Formula	Space group	System	Functional	Calculated band gap [eV]
Ta5WMn4	P4/mmm	at 3 GPa	DFT (LDA)	0.0